{"formula": "hydroxylated monoclinic ZrO2(-111), with 4.5 bridging OH per nm²", "case": "H2 adsorbed on a full inhibitor layer of butylphosphonic acid (bound by BuPO3H2 + OH* → PC4H10O3* + H2O; 4.5 per nm²), 1.33 nm² cell", "xc": "transition-state theory on HSE06-D3(BJ)//r2SCAN+rVV10", "remark": "r2SCAN+rVV10 missed its lab check on layers' densities and losses; the reference surface relaxed to a lower form", "log10 of the rate constant of molecular desorption in s⁻¹ (150 °C)": 11.8, "log10 of the rate constant of molecular desorption in s⁻¹ (250 °C)": 11.8, "log10 of the rate constant of molecular desorption in s⁻¹ (350 °C)": 11.7, "log10 of the rate constant of molecular desorption in s⁻¹ (450 °C)": 11.7}
{"formula": "bare Ru(0001) surface", "case": "methoxo(methyl)bis(methylcyclopentadienyl)hafnium adsorbed on a full inhibitor layer of 3-hexyne (bound by hexyne → C6H9* + ½ H2; 3.2 per nm²), in-plane cell area 1.57 nm²", "xc": "transition-state theory on rev-vdW-DF2//r2SCAN+rVV10", "remark": "not checked against measurements; with estimated vibrations", "log10 of the rate constant of molecular desorption in s⁻¹ (150 °C)": 12.4}
{"formula": "bare W(110) surface", "case": "methoxo(methyl)bis(methylcyclopentadienyl)hafnium adsorbed on a full inhibitor layer of acetic acid (bound by AcOH → C2H3O2* + ½ H2; 7.4 per nm²), in-plane cell area 1.48 nm²", "xc": "transition-state theory on r2SCAN+rVV10", "remark": "not checked against measurements; with estimated vibrations", "log10 of the rate constant of molecular desorption in s⁻¹ (150 °C)": 12.4}
{"formula": "Si(100)-(2×1) surface with one OH and one H per dimer and all OH groups aligned on one side of the row", "case": "bis(ethylcyclopentadienyl)ruthenium adsorbed on a full inhibitor layer of (dimethylamino)trimethylsilane (bound by SiMe3(NMe2) + H* → SiC3H9* + C2H7N; 3.4 per nm²), in-plane cell area 1.18 nm²", "xc": "transition-state theory on rev-vdW-DF2//r2SCAN+rVV10", "remark": "not checked against measurements; crowded by its periodic images; with estimated vibrations", "log10 of the rate constant of molecular desorption in s⁻¹ (150 °C)": 12.4}